Simulation summary

A Na dopant on a Ga site in β-Ga2O3 (4i Wyckoff site, 6 O neighbours, mean distance 1.99 Å, chemical potentials set to the elemental phases) was studied in r2SCAN with HSE06 band edges (remark: not checked against measurements), where its formation energy (EF = Eg/2) equals 4.26 eV and its most stable charge state with the Fermi level at midgap equals -2 e. Within HSE06, a F dopant on a Se site in hexagonal CdSe (using elemental reference phases for the atomic chemical potentials) (remark: not checked against measurements) is found to have a formation energy (EF = Eg/2) of -1.68 eV, a most stable charge state with the Fermi level at midgap of 1 e and an E_form at the VBM (q = +1) of -2.47 eV. Within rev-vdW-DF2 with HSE06 band edges, In on Te's site in alpha-TeO2 in P41212 (with the pure elements as reservoirs) (remark: not checked against measurements) is found to have a formation energy (EF = Eg/2) of -0.79 eV and a most stable charge state with the Fermi level at midgap of -1 e. A Ge dopant on an As site in cubic BAs in F-43m (using elemental reference phases for the atomic chemical potentials) was studied in r2SCAN with HSE06 band edges (remark: not checked against measurements), where its formation energy (EF = Eg/2) equals 0.66 eV and its most stable charge state with the Fermi level at midgap equals -1 e. The Al interstitial in 3R-MoS2 (using elemental reference phases for the atomic chemical potentials) was studied in r2SCAN+rVV10 with HSE06 band edges (remark: a lower state may be missing; not checked against measurements), where its formation energy (EF = Eg/2) equals 1.25 eV and its most stable charge state with the Fermi level at midgap equals 1 e. A N dopant on a P site in zinc-blende GaP (using elemental reference phases for the atomic chemical potentials) was studied in HSE06 (remark: not checked against measurements), where its formation energy (EF = Eg/2) equals 1.30 eV, its most stable charge state with the Fermi level at midgap equals 0.00 e, its E_form at the VBM (q = 0) equals 1.30 eV and its E_form at the VBM (q = -1) equals 3.44 eV. Within rev-vdW-DF2 with HSE06 band edges, a Sc dopant on a Si site in α-Si3N4 (Wyckoff position 6c, 4-fold coordinated by N, mean distance 1.74 Å, elemental reservoirs) (remark: not converged with the cell's size; not checked against measurements) is found to have a formation energy (EF = Eg/2) of -0.05 eV and a most stable charge state with the Fermi level at midgap of -1 e. A C dopant on a N site in monoclinic ordered In0.125Al0.875N in Cm (ordered alloy, Wyckoff position 2a, coordinated by 4 Al at an average distance of 1.92 Å, chemical potentials referenced to the elemental phases) was studied in r2SCAN with HSE06 band edges (remark: not checked against measurements), where its formation energy (EF = Eg/2) equals 4.15 eV and its most stable charge state with the Fermi level at midgap equals -1 e. Within HSE06, Y on Mo's site in 2H-MoTe2 in P63/mmc (with the pure elements as reservoirs) (remark: a hybrid suits this metal reservoir poorly; not checked against measurements) is found to have a formation energy (EF = Eg/2) of -0.90 eV, a most stable charge state with the Fermi level at midgap of -1 e, an E_form at the VBM (q = 0) of -0.71 eV, an E_form at the VBM (q = -1) of -0.30 eV, an E_form at the VBM (q = -2) of 0.45 eV and an E_form at the VBM (q = -3) of 1.60 eV. Within r2SCAN with HSE06 band edges + a polaron self-interaction correction, a Si dopant on a N site in wurtzite AlN (using elemental reference phases for the atomic chemical potentials) (remark: not checked against measurements) is found to have a formation energy (EF = Eg/2) of 9.26 eV and a most stable charge state with the Fermi level at midgap of 0.00 e. Interstitial Ni in AlSb in F-43m (with the pure elements as reservoirs) was studied in r2SCAN+rVV10 with HSE06 band edges (remark: a lower state may be missing; not checked against measurements), where its formation energy (EF = Eg/2) equals 1.21 eV and its most stable charge state with the Fermi level at midgap equals 0.00 e. Within r2SCAN with HSE06 band edges, a Mn dopant on an In site in bixbyite In2O3 in Ia-3 (Wyckoff 24d, CN = 6 (O), d_avg = 2.19 Å, μi = μi(elemental phase)) (remark: a lower state may be missing; not checked against measurements) is found to have a formation energy (EF = Eg/2) of -1.11 eV and a most stable charge state with the Fermi level at midgap of 1 e. Within HSE06, Ca on Zr's site in ZrO2 in Pca21 (with the pure elements as reservoirs) (remark: a hybrid suits this metal reservoir poorly; not checked against measurements) is found to have a formation energy (EF = Eg/2) of 3.33 eV, a most stable charge state with the Fermi level at midgap of -2 e, an E_form at the VBM (q = 0) of 6.58 eV and an E_form at the VBM (q = -2) of 8.86 eV. Within HSE06, Cu on Ge's site in alpha-GeTe in R3m (with the pure elements as reservoirs) (remark: not checked against measurements) is found to have a formation energy (EF = Eg/2) of -0.44 eV, a most stable charge state with the Fermi level at midgap of -1 e and an E_form at the VBM (q = -1) of -0.07 eV. A Si dopant on a Li site in ferroelectric NbLiO3 (using elemental reference phases for the atomic chemical potentials) was studied in rev-vdW-DF2 with HSE06 band edges (remark: not checked against measurements), where its formation energy (EF = Eg/2) equals -2.51 eV and its most stable charge state with the Fermi level at midgap equals 3 e. Within r2SCAN+rVV10 with HSE06 band edges, a Zr dopant on a Bi site in monoclinic BiSbTe3 in P2/m (ordered alloy, elemental reference states for all atomic chemical potentials) (remark: an unsure finite-size correction; not checked against measurements) is found to have a formation energy (EF = Eg/2) of -1.95 eV and a most stable charge state with the Fermi level at midgap of 1 e.